Calculated properties

[r2SCAN meta-GGA] ScMg16Al12 (I-43m): rigidity modulus = 24.0 GPa, E-modulus = 63.0 GPa, ν = 0.31, ρ = 2.22 g/cm³, hydrostatic bulk modulus = 56.5 GPa, universal anisotropy index A^U = 0.53
[r2SCAN meta-GGA] C14 Fe2Zr: absorptive part of the interband relative permittivity at 3 eV = 17, absorptive part of the interband relative permittivity at 5 eV = 10
[r2SCAN+rVV10] uranyl selenite (UO2(SeO3)) (P21/m): B/G = 1.44, longitudinal sound velocity vL = 3.24 km/s, transverse sound velocity = 1.94 km/s, average elastic wave velocity vm = 2.15 km/s, Debye temperature (ΘD) = 261 K, κL,min = 0.66 W/(m K)
[r2SCAN meta-GGA] InLa6Ru2 (C2/m): principal EFG component Vzz at the Ru site = 14.8 ×10²¹ V/m², asymmetry parameter of the electric field gradient at Ru = 0.07, Ru quadrupolar coupling constant CQ (absolute value) = 165 MHz, highest NQR transition frequency for Ru = 49.4 MHz, principal EFG component Vzz at the In site = -3.78 ×10²¹ V/m², asymmetry parameter of the electric field gradient at In = 0.56